## Si-I, Au substitutional adjacent to interstitial Cr (Au_Si–Cr_i), charge +1, spin 1, about C3v symmetry, nucleus: Au with 4 Si at 2.36 to 2.49 Å and 1 Cr at 2.59 Å, part of the defect, 2.59 Å from the atom with the most spin
DD-PBE0 on HSE06 geometries results
remark: transition-metal guests' couplings missed their lab check; may be spin-contaminated; rough, as it's sensitive to the k-mesh; the orbital term is left out, and may be large
isotropic ¹⁹⁷Au hyperfine coupling a: -12.4 MHz
axial ¹⁹⁷Au hyperfine coupling b (A∥ = a + 2b): -0.09 MHz

## 4H-SiC (space group P63mc), Au on Si's site, 4H polytype, charge 0, spin 3/2, on the hexagonal site of Si, about C3v symmetry, nucleus: Au with 4 C at 2.12 to 2.13 Å, part of the defect and with the most spin
r²SCAN on HSE06 geometries results
remark: transition-metal guests' couplings missed their lab check; the orbital term is left out, and may be large
isotropic ¹⁹⁷Au hyperfine coupling a: -70.5 MHz
axial ¹⁹⁷Au hyperfine coupling b (A∥ = a + 2b): -0.13 MHz

## zinc-blende InP, Au dopant on an In site (AuIn), charge +1, spin 3/2, about Td symmetry, nucleus: Au with 4 P at 2.45 to 2.46 Å, part of the defect and with the most spin
PBEsol on HSE06 geometries results
remark: transition-metal guests' couplings missed their lab check; the ground state is unsure; a mean over unlike nuclei or directions; not a gapped ground state in this method; the orbital term is left out, and may be large
isotropic ¹⁹⁷Au hyperfine coupling a: -23.3 MHz
axial ¹⁹⁷Au hyperfine coupling b (A∥ = a + 2b): 0.00 MHz